Calculations on Ni₂Co₃O₈ (space group R3̄m) with r2SCAN+U yield a magnetic moment of 0.08 μB/atom.